KTl₂AsI₆ (R3, No. 146) by r²SCAN+rVV10 → field gradient Vzz (K) 0.90 ×10²¹ V/m², field gradient's asymmetry (K) 0.00, quadrupole coupling size (K) 1.32 MHz, highest NQR line (K) 0.658 MHz, field gradient Vzz (As) -0.37 ×10²¹ V/m², field gradient's asymmetry (As) 0.00
KNb₄O₆ (P4/mmm, No. 123) by r²SCAN → field gradient Vzz (K) 0.09 ×10²¹ V/m², field gradient's asymmetry (K) 0.00, quadrupole coupling size (K) 0.126 MHz, highest NQR line (K) 0.063 MHz
Sr₂InWO₆ (P2₁/c, No. 14) by r²SCAN+U → bulk modulus 158 GPa
Cs₂PaI₂Cl₄ (I4/mmm, No. 139) by r²SCAN+rVV10 shifted to the HSE06 gap → refractive index at 589 nm (across c) 1.75, refractive index at 589 nm (along c) 1.81
NaAu(SO₄)₂ (P2₁/c, No. 14) by r²SCAN+SOC → valence spin splitting 0.00 meV, valence spin splitting coefficient α 0.00 eV Å, conduction spin splitting 0.00 meV, conduction spin splitting coefficient α 0.00 eV Å
WRh₂Pd (Pmmn, No. 59) by r²SCAN → elastic constant (C11) 510 GPa, elastic constant (C12) 190 GPa, elastic constant (C13) 202 GPa, elastic constant (C22) 442 GPa, elastic constant (C23) 209 GPa, elastic constant (C33) 445 GPa
NaInGeTe4 (I-4) by r²SCAN+rVV10 shifted to the HSE06 gap → refractive index at long wavelengths 2.79, electronic permittivity 7.76, refractive index at 589 nm 3.33, birefringence at long wavelengths 0.146, birefringence at 589 nm 0.158, onset of direct absorption at 1 per μm 2.23 eV
MnFe₄Ru (F-43m, No. 216) by r²SCAN+SOC → spin magnetisation 1.12 T
Ta₃Nb₂W (P2₁/m, No. 11) by r²SCAN → states at Fermi level with spin-orbit coupling 1.15 per eV per atom, cohesive energy with spin-orbit coupling 7.16 eV/atom
BaPdSb (P-6m2, No. 187), 121Sb Mössbauer spectroscopy by r²SCAN+rVV10 → isomer shift against InSb (Sb) 1.25 mm/s, quadrupole coupling (Sb) 6.65 mm/s, field gradient Vzz (Sb) -15.2 ×10²¹ V/m², field gradient's asymmetry (Sb) 0.00
KCr3S5 (C2/m) by r²SCAN → Curie Weiss temperature 44 K
V₂MnIr₃ (Cmmm, No. 65) by r²SCAN → elastic constant (C11) 349 GPa, elastic constant (C12) 182 GPa, elastic constant (C13) 206 GPa, elastic constant (C22) 364 GPa, elastic constant (C23) 195 GPa, elastic constant (C33) 398 GPa
La2NiSn2 (C2/m) by r²SCAN → plasma frequency 1.59 eV, rms Fermi velocity 2.22 ×10⁵ m/s, resistivity times mean free path 46.9 ×10⁻¹⁶ Ω m², lowest plasma frequency 1.35 eV, highest plasma frequency 1.83 eV, resistivity times mean free path along best axis 40.5 ×10⁻¹⁶ Ω m²
YSc₂P₃ (Immm, No. 71) by r²SCAN → mean interband ε2 from 800 to 2500 nm 7.4
Er₆CoBr₁₀ (P-1, No. 2) by r²SCAN+rVV10 → bulk over shear modulus 1.54, longitudinal sound speed 2.75 km/s, transverse sound speed 1.62 km/s, mean sound speed 1.80 km/s, Debye temperature 174 K, minimum lattice thermal conductivity 0.35 W/(m K)
SrPdAgGa₂ (I-4m2, No. 119) by r²SCAN → states at the Fermi level 0.42 per eV per atom